| Crystal | Case | Theory | Remark | BE(Cu 2p3/2) relative to the Fermi edge with single-line experimental calibration [eV] | Copper 2p3/2 core-electron binding energy shift (ΔCEBE) from the same level in the substrate [eV] | Initial-state contribution to the substrate-referenced copper 2p3/2 binding-energy shift [eV] | Final-state (screening) contribution to the Cu 2p3/2 binding energy shift from the substrate line [eV] |
|---|---|---|---|---|---|---|---|
| pristine Cu(100) | surface Cu atom (bonded to 8 Cu, and to N of the adsorbate; 0.1 Å above the adsorbate-free surface's top heavy atom) beside intact adsorbed pyridine, θ = 0.99 nm⁻² | r²SCAN ΔSCF on r²SCAN+rVV10 geometries | its lab check passed, but had no case like this | 932.57 | -0.23 | -0.23 | 0.00 |